DFT results

In$_2$AlGaP$_3$As (Amm2) / HSEsol (remark: doubtful: it includes the strain energy of another functional's geometry) / energy of mixing ΔE$_{mix}$ (reference states: In$_2$Ga$_2$P$_3$As and In$_2$Al$_2$P$_3$As, both in space group Amm2) 4.116 meV atom⁻¹
LiH (Fm-3m), (110) surface plane, 14.2 Å thick layer / HSE06 / calculated direct gap E$_g$,dir 4.088 eV
HfZrCN (R3m), neutral N-on-C antisite, 28-atom cell / PBEsol / density of electronic states g(E) within roughly 0.4 eV on either side of the Fermi level 0.238 states/eV per atom
NaLi$_3$C$_4$ (Pmm2) / PBE / formation energy 0.03 eV atom⁻¹